DFT results

crystal, space group, case, theory, remark, conduction-band effective mass [m₀]
Hf2ZrTiS8, I-4, -, DFT (PBEsol), doubtful, 0.41
ordered Al0.5In0.5GaS3, R3, "uniaxially strained by +3% along [11-20], zero transverse strain", DFT-LDA, -, 0.10
Sr2ZrGeO6, Amm2, -, DFT-LDA, -, 0.35
Ba8P4OH2, I4/mmm, -, DFT (PBEsol), -, 0.23
tantalum vanadium oxide (TaVO5), Pm, pressurized to 10 GPa, DFT (PBE), doubtful, 1.17
potassium lanthanum tin oxide (KLaSn2O6), Amm2, -, DFT (PBE), -, 0.19
ordered NaBr0.75Cl0.25, Pm-3m, pressurized to 0.5 GPa, DFT (PBEsol), -, 0.32
ZrSi3O8, P-4m2, -, r2SCAN meta-GGA, -, 0.73
In2SbI, -, atomically thin sheet, vdW-DF-C09, -, 0.67
BaSr2Ti3O9, P-3m1, +0.75% biaxial strain in the (0001) plane, r2SCAN meta-GGA, doubtful: the result may have an error that comes from the set-up or the analysis, 0.64
cadmium zinc oxide (CdZn5O6), P3m1, +1% biaxial strain parallel to (0001), DFT (PBE), doubtful: the gap is so narrow that the bands may be inverted, 0.08
ordered Mg0.2Zn0.8O, P3m1, "uniaxially strained by +3% along [1-100], zero transverse strain", DFT (PBEsol), -, 0.18